Computed values

[GGA-PBEsol] Ni₃Cu₂Al (No. 164): ρ0λ = 12.5 10⁻¹⁶ Ω m², ρλ along the best axis = 12.0 10⁻¹⁶ Ω m², ρ0λ along the worst transport axis = 13.5 10⁻¹⁶ Ω m², transport spin polarisation Pt (negative for minority spin) = 0.00 %
[r²SCAN] Zr₂InC MAX phase: ρ0λ = 21.7 10⁻¹⁶ Ω m², ρλ along the best axis = 16.0 10⁻¹⁶ Ω m², ρ0λ along the worst transport axis = 76.1 10⁻¹⁶ Ω m², transport spin polarisation Pt (negative for minority spin) = 0.00 %
[r2SCAN+rVV10] Y₂Rh₃Sn₅ (No. 36): ρ0λ = 23.0 10⁻¹⁶ Ω m², ρλ along the best axis = 10.7 10⁻¹⁶ Ω m², ρ0λ along the worst transport axis = 94.9 10⁻¹⁶ Ω m², transport spin polarisation Pt (negative for minority spin) = 0.00 %
[r2SCAN+rVV10] InGaBi₂ (No. 122): ρ0λ = 591.1 10⁻¹⁶ Ω m², ρλ along the best axis = 590.8 10⁻¹⁶ Ω m², ρ0λ along the worst transport axis = 591.7 10⁻¹⁶ Ω m², transport spin polarisation Pt (negative for minority spin) = 0.00 %
[r²SCAN] Mo₂CuAl₅ (No. 123): ρ0λ = 62.0 10⁻¹⁶ Ω m², ρλ along the best axis = 40.8 10⁻¹⁶ Ω m², ρ0λ along the worst transport axis = 83.9 10⁻¹⁶ Ω m², transport spin polarisation Pt (negative for minority spin) = 0.00 %
[r²SCAN] V₂Mo₂C₃ (No. 12): ρ0λ = 11.4 10⁻¹⁶ Ω m², ρλ along the best axis = 7.6 10⁻¹⁶ Ω m², ρ0λ along the worst transport axis = 16.3 10⁻¹⁶ Ω m², transport spin polarisation Pt (negative for minority spin) = 0.00 %